Computed values

triclinic Rh2TeBr5 (#2) (gap: HSE06, wavelength: 589, thickness: 500) was studied in r2SCAN+D4, where its calculated E_P at the smallest direct gap equals 0.32 eV. Within r2SCAN+rVV10, monoclinic Ag4(AsO4)Cl (#4) (gap: HSE06, wavelength: 589, thickness: 500) is found to have a calculated E_P at the smallest direct gap of 0.00 eV. Within r2SCAN+rVV10, Rb2Ni3Se4 (Fddd) (gap: G0W0, wavelength: 589, thickness: 500) is found to have a calculated E_P at the smallest direct gap of 0.00 eV. Rb3InV2O8 (P-3m1) (gap: HSE06, wavelength: 589, thickness: 500) was studied in r²SCAN, where its calculated E_P at the smallest direct gap equals 0.00 eV. Within r2SCAN+D4, rhombohedral Y2CdSeS3 (#166) (gap: HSE06, wavelength: 589, thickness: 500) is found to have a calculated E_P at the smallest direct gap of 0.46 eV. orthorhombic lanthanum sulfide (La2S3) (#62) (gap: G0W0, wavelength: 589, thickness: 500) was studied in r²SCAN, where its calculated E_P at the smallest direct gap equals 0.00 eV. Within r2SCAN+rVV10, orthorhombic HfSnSeS2 (#62) (gap: HSE06, wavelength: 589, thickness: 500) is found to have a calculated E_P at the smallest direct gap of 0.05 eV. Within r²SCAN, YBiO2I2 (P4mm) (gap: HSE06, wavelength: 775, thickness: 500) is found to have a calculated E_P at the smallest direct gap of 5.12 eV. Within r²SCAN, tetragonal lutetium silver fluoride (LuAgF4) (#140) (gap: HSE06, wavelength: 589, thickness: 500) is found to have a calculated E_P at the smallest direct gap of 0.00 eV. Li2In2GeSe6 (Cc) (gap: G0W0, wavelength: 589, thickness: 500) was studied in r2SCAN+rVV10, where its calculated E_P at the smallest direct gap equals 0.07 eV. Within r2SCAN+rVV10, rhombohedral lutetium tungsten nitride (LuWN3) (#161) (gap: HSE06, wavelength: 589, thickness: 500) is found to have a calculated E_P at the smallest direct gap of 0.99 eV. 2H-WS2 (#194) (gap: HSE06, wavelength: 589, thickness: 500) was studied in r2SCAN+D4, where its calculated E_P at the smallest direct gap equals 4.00 eV.